Calculated properties

ordered LuSe0.8S0.2 in I4/mmm, -3% biaxial strain in the (001) plane
functional: BEEF-vdW
near-Fermi-level density of states (DOS, window half-width ≈ 0.2 eV): 0.320 states/eV per atom